Simulation summary

According to Boltzmann equation in the hybrid HSE06, MgVO3 in Cmcm has a fractional contribution of the wave-like channel to κph at T = 300 K (BTE, HSE06 force constants) of 2.00 % and a mean relative phonon linewidth at 300 K (BTE, HSE06) of 1.50 %.
According to DFT (r2SCAN), WRhPt in Imm2, orthorhombic has a total magnetic moment per atom of 0.00 μ_B/atom.
According to r2SCAN's bands with HSE06's correction to the gap (without spin-orbit coupling), Ti2O3F2 in C2/c, monoclinic (temperature: 300, carriers: holes, doping: 19) has a computed band gap of the band structure used of 4.21 eV.
According to DFT (r2SCAN), Rb3Au3Zn4 in P-3m1 has a total magnetic moment per atom of 0.00 μ_B/atom.
At the DFT (r2SCAN) level, BeZr6Cl12 in P-1, triclinic shows a formation energy from the elements of -1.89 eV per atom.
According to r2SCAN+rVV10, LiInGaAsTe2 in Imm2, orthorhombic has a G of 17 GPa and a Young's modulus of 44 GPa.
At the r2SCAN+U level, Tl2TiO3 in Pnma, orthorhombic shows an atomic volume of 18.7 Å^3/atom.
At the DFT (r2SCAN) level, LiLu2AgMg8S12 in Pm, monoclinic shows a r2SCAN Boltzmann-transport lattice thermal conductivity κl along the best-conducting direction at 300 K of 1.62 W/mK.
At the r2SCAN+D4 level, TiSe7 in P21/m, monoclinic shows a mass density of 5.03 g/cc, an energy relative to competing phases of 51 meV per atom and a Fermi-level density of states of 0.01 per eV per atom.
According to DFT (r2SCAN), GaGe2P in I-42d, tetragonal has a total magnetic moment per atom of 0.00 μ_B/atom.
At the HSE06 with spin-orbit coupling where it matters, at 300 K level, cubic GeTe shows a hole density-of-states effective mass (HSE06) of 0.16 m0.
According to DFT (r2SCAN), the (0 0 1) face of HfNbO3N in P21, monoclinic has an E_surf of 1.53 J/m^2.
According to hybrid DFT (HSE06), GaSe2 in Pnnm, orthorhombic has a computed energy band gap of 0.45 eV.
According to HSE06, on the structure from r2SCAN, of the electrons alone, at long wavelengths, CuNbN2 in R-3m, rhombohedral has a HSE06 birefringence of 0.556 and a HSE06 refractive index of 3.453.
According to DFT (r2SCAN), Hf4Nb2O13 in Ima2 has an atomic volume of 10.5 Å^3/atom.
At the strained cells' stresses (r2SCAN) level, Rb2InAlSn4 in P21, monoclinic (temperature: 900, bands: hse06, carriers: electrons, doping: 19) shows a longitudinal elastic stiffness given to AMSET of 69 GPa.
According to DFT (r2SCAN), the (101) surface of Pd3PtHg4 in I4/mmm has an E_surf of 0.87 J/m^2.
At the anisotropic Eliashberg theory in r2SCAN level, ScNi2B2C in I4/mmm (spin-orbit: if heavy) shows an anisotropic Migdal–Eliashberg critical temperature Tc (r²SCAN, SOC-corrected where applicable) of 24.2 K.
According to DFT (r2SCAN), BePdSe2 in P42/mmc, tetragonal (temperature: 300) has a r2SCAN Boltzmann-transport lattice thermal conductivity κl along the best-conducting direction at 300 K of 38.23 W/mK, an isotope-pure κph at T = 300 K, averaged over directions (BTE, r2SCAN) of 35.22 W/mK, a r2SCAN BTE 4ph share of heat-carrying phonon scattering at T = 300 K of 7.3 %, a r2SCAN BTE mean free path Λ50 at 50% thermal conductivity accumulation at 300 K of 94.5 nm, a lattice thermal conductivity along the a axis at 300 K from the Boltzmann transport equation with r2SCAN of 38.23 W/mK and a BTE-calculated b-direction phonon thermal conductivity κph at 300 K in r2SCAN of 38.23 W/mK.
According to perturbation theory (r2SCAN), NaGaTe3 in Pnma (temperature: 600, bands: hse06, carriers: electrons, doping: 19) has a high-frequency dielectric constant ε∞ used in the AMSET calculation of 7.0.
According to DFT (r2SCAN), Ni2BeAl in Fm-3m, cubic (spin-orbit: if heavy) has an electrical resistivity of a square nanowire 8 nm wide at 300 K (r2SCAN, with any SOC correction) of 15.2 μΩ-cm.
At the vdW-DF3-opt2 level, NbTeSe4 in P21/c, monoclinic shows an atomic volume of 26.2 Å^3/atom.
At the a photodiode's simulation (drift-diffusion, with HSE06's gap and AMSET on r2SCAN's bands) level, KZnAs in P63/mmc, hexagonal (wavelength: 630, thickness: 600, diameter: 10, bias: 0.5, gap: HSE06, bands: semilocal) shows a photodetector bandwidth of 55.94 GHz, a quantum efficiency at a wavelength of 630 nm of 100 %, an efficiency-bandwidth product of 55.90 GHz and a J_sat of 4832.7 A/cm².
According to hybrid DFT (HSE06), TlCuZrS3 in Cmcm, orthorhombic has a computed energy band gap of 1.55 eV.